DFT results

compound; case; functional; remark; result
180° polarization domain wall on (10-10) in wurtzite-structure MgTe; zigzag inversion domain boundary IDB*; RPA@r2SCAN on r2SCAN+rVV10 geometries; "not checked against measurements; in a short cell, with convergence untested"; "wall energy 74 mJ/m²; barrier for the whole wall to move one step 168.0 mJ/m²"
the 180° domain wall on (110) in tetragonal PbTiO3; at +2% biaxial strain across the polar axis; DFT (PBEsol); "not checked against measurements; the wall didn't survive in r2SCAN+rVV10; the domains themselves are metastable"; "wall energy 114.1 mJ/m²; barrier for the whole wall to move one step 23.1 mJ/m²"
the 180° domain wall on (10-10) in R3c LiNbO3; the X wall, at +2% biaxial strain across the polar axis; DFT (PBEsol); not checked against measurements; "wall energy 154.2 mJ/m²; barrier for the whole wall to move one step 15.2 mJ/m²; change in polarization across the wall 153.6 μC/cm²"
180° (100) domain wall of tetragonal PbTi0.917Zr0.083O3; a random 180-site arrangement, no configurational averaging; LDA on r2SCAN+rVV10 geometries; "not checked against measurements; the walls aren't all flat"; wall energy 198 mJ/m²
180° DW on (100) in o-ZrO2 (Pca21); at -2% equibiaxial strain across the polar axis, tetragonal pattern retained and polar layers in register; DFT (PBEsol); not checked against measurements; "wall energy 219 mJ/m²; barrier for the whole wall to move one step (with oxygen staying in its cation tetrahedron) 57.0 mJ/m²; change in polarization across the wall (with oxygen staying in its cation tetrahedron) 122.0 μC/cm²"
the 180° domain wall on (010) in polar orthorhombic (Pca21) HfO2; with the tetragonal pattern kept and the polar layers in register, strained across the polar axis by 0% along a and +3% along b; LDA on r2SCAN+rVV10 geometries; not checked against measurements; wall energy 369.1 mJ/m²
180° polarization domain wall on (21-30) in wurtzite-structure LiI; IDB*-type boundary kinked every 2½ cells, advancing by displacement of its kinks, biaxially strained by -3% in the plane normal to the polar axis; LDA on r2SCAN+rVV10 geometries; not checked against measurements; "wall energy 44.7 mJ/m²; barrier for the whole wall to move one step 32.8 mJ/m²"
180° DW on (110) in o-Hf0.5Zr0.5O2 (Pca21); with the tetragonal pattern reversed and the polar layers in register, cations ordered in planes that alternate along c; DFT (PBEsol); not checked against measurements; "wall energy 159.8 mJ/m²; barrier for the whole wall to move one step (with oxygen staying in its cation tetrahedron) 558.5 mJ/m²; change in polarization across the wall (with oxygen staying in its cation tetrahedron) 108.8 μC/cm²"